compound, symmetry, case, functional, result
SnIn₃AgCu₃, Pmm2, -, r2SCAN, unit-cell edge length a 3.502 Å; lattice parameter b 4.211 Å; lattice parameter c 10.08 Å; crystal density 8.511 g/cm³; average nearest-neighbor distance ⟨d_NN⟩ 2.663 Å; mean Cu–neighbor distance (9 nearest neighbors) 2.770 Å
SnAgMn₂Se₄, I4̄2m, -, PBEsol, unit-cell edge length a 5.858 Å; lattice parameter c 11.86 Å
LaYSiO5, Pc, -, r2SCAN, unit-cell edge length a 9.158 Å; lattice parameter b 7.370 Å; lattice parameter c 6.809 Å; cell angle beta (conventional cell) 108.4 °
Ta₅B₂P, Fmmm, "Sn replacing Ta (4-fold site), 1 in 20", r2SCAN, "unit-cell edge length a 8.720 Å; lattice parameter b 8.690 Å; lattice parameter c 11.56 Å; doped-site bond distance d_avg, averaged over the 4 nearest neighbours 2.528 Å; change in average atomic volume 0.419 %"
IrRuSc₂, -, "(110)-oriented film, about 9 Å thick", PBEsol, unit-cell edge length a 4.489 Å; lattice parameter b 6.348 Å; average nearest-neighbor distance ⟨d_NN⟩ 2.691 Å; thickness t measured between outermost atomic centres 6.750 Å
Cu₂SiO₃, Cmc2₁, "Ga replacing Si, 1 in 6", r2SCAN, "unit-cell edge length a 10.74 Å; lattice parameter b 5.390 Å; lattice parameter c 5.042 Å; doped-site bond distance d_avg, averaged over the 4 nearest neighbours 1.834 Å; change in average atomic volume 2.039 %"
Nb3Au, Pm-3n, "Zr substituting for Au, 6.25% Zr", r2SCAN, "unit-cell edge length a 5.225 Å; doped-site bond distance d_avg, averaged over the 12 nearest neighbours 2.954 Å; change in average atomic volume 0.520 %"
PtRu₂Sc₃, P3̄m1, "Al replacing Pt, 1 in 6", r2SCAN, "unit-cell edge length a 4.555 Å; lattice parameter c 11.14 Å; doped-site bond distance d_avg, averaged over the 14 nearest neighbours 2.988 Å; change in average atomic volume 0.580 %"
AuBa₂N, R3m, -, r2SCAN, unit-cell edge length a 4.047 Å; lattice parameter c 23.79 Å; crystal density 7.169 g/cm³; average nearest-neighbor distance ⟨d_NN⟩ 2.929 Å; minimum interatomic distance 2.772 Å
Mo₂WTaSe₈, Cm, "Sb replacing Mo (site 1 of 2), 1 in 4", r²SCAN+D3(BJ), "unit-cell edge length a 26.18 Å; lattice parameter b 3.429 Å; lattice parameter c 5.954 Å; doped-site bond distance d_avg, averaged over the 6 nearest neighbours 2.684 Å; change in average atomic volume 4.147 %"
NbTiZr₄N₆, P3m1, -, r2SCAN, unit-cell edge length a 3.183 Å; lattice parameter c 15.59 Å
open-framework Si (Si24), Cmcm, "S substituting for Si (site 1 of 3), 1 in 60", r2SCAN, "unit-cell edge length a 3.853 Å; lattice parameter b 10.71 Å; lattice parameter c 12.63 Å; doped-site bond distance d_avg, averaged over the 4 nearest neighbours 2.454 Å; change in average atomic volume 0.059 %"
Ga₄As₃Sb, C222₁, -, r2SCAN, unit-cell edge length a 11.57 Å; lattice parameter b 11.58 Å; lattice parameter c 5.778 Å
Sn2Ge9Si, P3m1, "Sb substituting for Ge (site 7 of 9), 1 in 36", r2SCAN, "unit-cell edge length a 4.140 Å; lattice parameter c 20.21 Å; doped-site bond distance d_avg, averaged over the 4 nearest neighbours 2.669 Å; change in average atomic volume 1.652 %"
GaInP₂, P3m1, -, r2SCAN, unit-cell edge length a 4.000 Å; lattice parameter c 6.621 Å
ZnTiNb2O8, P2, "In substituting for Zn, 1 in 4", r2SCAN, "unit-cell edge length a 4.712 Å; lattice parameter b 5.696 Å; lattice parameter c 4.996 Å; doped-site bond distance d_avg, averaged over the 4 nearest neighbours 2.113 Å; change in average atomic volume 1.210 %"